Simulation summary

According to r2SCAN, 57Fe Mössbauer spectroscopy of cubic VFeRuAl (#216) has a Fe IS vs. α-Fe of 0.12 mm/s and a quadrupole splitting (QS) at the Fe site of 0.00 mm/s.
According to r2SCAN+rVV10, 57Fe Mössbauer spectroscopy of rhombohedral NaFe3Cl12 (#161) has a Fe IS vs. α-Fe of 0.20 mm/s, a quadrupole splitting (QS) at the Fe site of 0.36 mm/s, a Fe-site Vzz of 1.92 ×10²¹ V/m², an EFG asymmetry parameter η at the Fe site of 0.88 and a sphere-integrated spin moment of Fe of 3.54 μB.
At the r2SCAN+rVV10 level, the 57Fe Mössbauer spectrum of C28H28Cl6Fe2N4O2S2 (P-1) shows a Fe IS vs. α-Fe of 0.39 mm/s, a quadrupole splitting (QS) at the Fe site of 1.80 mm/s, a Fe-site Vzz of 10.7 ×10²¹ V/m² and an EFG asymmetry parameter η at the Fe site of 0.23.
At the r2SCAN+rVV10 level, 57Fe Mössbauer spectroscopy of cubic FeSn3Te (#221) shows a Fe IS vs. α-Fe of 0.22 mm/s and a quadrupole splitting (QS) at the Fe site of 0.00 mm/s.
At the r2SCAN level, the 57Fe Mössbauer spectrum of ThFe4P12 (Im-3) shows a Fe IS vs. α-Fe of 0.01 mm/s, a quadrupole splitting (QS) at the Fe site of 0.15 mm/s, a Fe-site Vzz of 0.91 ×10²¹ V/m² and an EFG asymmetry parameter η at the Fe site of 0.00.
At the r2SCAN level, the 57Fe Mössbauer spectrum of Dy3FeO6 (Cmc21) (remark: 4f moments left out) shows a Fe IS vs. α-Fe of 0.26 mm/s, a quadrupole splitting (QS) at the Fe site of -0.89 mm/s, a Fe-site Vzz of -5.32 ×10²¹ V/m², an EFG asymmetry parameter η at the Fe site of 0.13 and a sphere-integrated spin moment of Fe of 3.63 μB.
According to r2SCAN, 57Fe Mössbauer spectroscopy of tetragonal Tl4FeF6 (#128) has a Fe IS vs. α-Fe of 1.17 mm/s, a quadrupole splitting (QS) at the Fe site of 2.56 mm/s, a Fe-site Vzz of 15.4 ×10²¹ V/m², an EFG asymmetry parameter η at the Fe site of 0.00 and a sphere-integrated spin moment of Fe of 3.39 μB.
According to r2SCAN, 57Fe Mössbauer spectroscopy of tetragonal YbFe2P2 (#139) has a Fe IS vs. α-Fe of 0.20 mm/s, a quadrupole splitting (QS) at the Fe site of -0.07 mm/s, a Fe-site Vzz of -0.39 ×10²¹ V/m², an EFG asymmetry parameter η at the Fe site of 0.00 and a sphere-integrated spin moment of Fe of 0.74 μB.
According to r2SCAN, the 57Fe Mössbauer spectrum of VFeBeAl (F-43m) has a Fe IS vs. α-Fe of -0.23 mm/s and a quadrupole splitting (QS) at the Fe site of 0.00 mm/s.
According to r2SCAN+rVV10, 57Fe Mössbauer spectroscopy of triclinic CaFe(NO)(CN)5·4H2O (#2) has a Fe IS vs. α-Fe of -0.31 mm/s, a quadrupole splitting (QS) at the Fe site of 1.44 mm/s, a Fe-site Vzz of 8.64 ×10²¹ V/m² and an EFG asymmetry parameter η at the Fe site of 0.08.
According to r2SCAN, 57Fe Mössbauer spectroscopy of rhombohedral Fe6Pd12Au (#148) has a Fe IS vs. α-Fe of 0.20 mm/s, a quadrupole splitting (QS) at the Fe site of -0.28 mm/s, a Fe-site Vzz of -1.60 ×10²¹ V/m², an EFG asymmetry parameter η at the Fe site of 0.65 and a sphere-integrated spin moment of Fe of 3.39 μB.
At the r2SCAN level, the 57Fe Mössbauer spectrum of FeP4 (C2221) shows a Fe IS vs. α-Fe of 0.06 mm/s, a quadrupole splitting (QS) at the Fe site of -0.61 mm/s, a Fe-site Vzz of -3.26 ×10²¹ V/m² and an EFG asymmetry parameter η at the Fe site of 0.93.
According to r2SCAN, 57Fe Mössbauer spectroscopy of marcasite-type FeP2 (#58) has a Fe IS vs. α-Fe of 0.03 mm/s, a quadrupole splitting (QS) at the Fe site of -2.06 mm/s, a Fe-site Vzz of -10.9 ×10²¹ V/m² and an EFG asymmetry parameter η at the Fe site of 0.92.
According to r2SCAN, 57Fe Mössbauer spectroscopy of rhombohedral Cd2FePuO6 (#148) has a Fe IS vs. α-Fe of 0.44 mm/s, a quadrupole splitting (QS) at the Fe site of 0.07 mm/s, a Fe-site Vzz of 0.38 ×10²¹ V/m², an EFG asymmetry parameter η at the Fe site of 0.62 and a sphere-integrated spin moment of Fe of 3.89 μB.
According to r2SCAN, 57Fe Mössbauer spectroscopy of monoclinic FePS (#14) has a Fe IS vs. α-Fe of 0.09 mm/s, a quadrupole splitting (QS) at the Fe site of -1.09 mm/s, a Fe-site Vzz of -6.47 ×10²¹ V/m² and an EFG asymmetry parameter η at the Fe site of 0.24.
At the r2SCAN level, the 57Fe Mössbauer spectrum of FeSeS (P213) shows a Fe IS vs. α-Fe of 0.37 mm/s, a quadrupole splitting (QS) at the Fe site of -0.62 mm/s, a Fe-site Vzz of -3.75 ×10²¹ V/m² and an EFG asymmetry parameter η at the Fe site of 0.00.
According to r2SCAN, 57Fe Mössbauer spectroscopy of cubic ScFe4P12 (#204) has a Fe IS vs. α-Fe of -0.03 mm/s, a quadrupole splitting (QS) at the Fe site of 0.85 mm/s, a Fe-site Vzz of 5.13 ×10²¹ V/m² and an EFG asymmetry parameter η at the Fe site of 0.00.
According to r2SCAN, 57Fe Mössbauer spectroscopy of cubic La3FeSn (#221) has a Fe IS vs. α-Fe of -0.34 mm/s and a quadrupole splitting (QS) at the Fe site of 0.00 mm/s.
At the r2SCAN level, 57Fe Mössbauer spectroscopy of orthorhombic ZrFeSi2 (#62) shows a Fe IS vs. α-Fe of 0.15 mm/s, a quadrupole splitting (QS) at the Fe site of 0.50 mm/s, a Fe-site Vzz of 2.71 ×10²¹ V/m² and an EFG asymmetry parameter η at the Fe site of 0.82.
At the r2SCAN+rVV10 level, 57Fe Mössbauer spectroscopy of triclinic C16H16BClFeO3 (#2) shows a Fe IS vs. α-Fe of -0.19 mm/s, a quadrupole splitting (QS) at the Fe site of 1.64 mm/s, a Fe-site Vzz of 9.29 ×10²¹ V/m² and an EFG asymmetry parameter η at the Fe site of 0.62.
At the r2SCAN level, 57Fe Mössbauer spectroscopy of pyrite FeS2 shows a Fe IS vs. α-Fe of 0.30 mm/s, a quadrupole splitting (QS) at the Fe site of -0.59 mm/s, a Fe-site Vzz of -3.56 ×10²¹ V/m² and an EFG asymmetry parameter η at the Fe site of 0.00.
At the r2SCAN+rVV10 level, the 57Fe Mössbauer spectrum of C16H20FeLiN (P-1) shows a Fe IS vs. α-Fe of 0.39 mm/s, a quadrupole splitting (QS) at the Fe site of 1.86 mm/s, a Fe-site Vzz of 11.1 ×10²¹ V/m² and an EFG asymmetry parameter η at the Fe site of 0.25.
According to r2SCAN+rVV10, 57Fe Mössbauer spectroscopy of trigonal Pb2Fe(CN)6 (#147) has a Fe IS vs. α-Fe of -0.24 mm/s, a quadrupole splitting (QS) at the Fe site of -0.15 mm/s, a Fe-site Vzz of -0.89 ×10²¹ V/m² and an EFG asymmetry parameter η at the Fe site of 0.00.
At the r2SCAN level, 57Fe Mössbauer spectroscopy of cubic Li4FeH6 (#229) shows a Fe IS vs. α-Fe of 0.04 mm/s and a quadrupole splitting (QS) at the Fe site of 0.00 mm/s.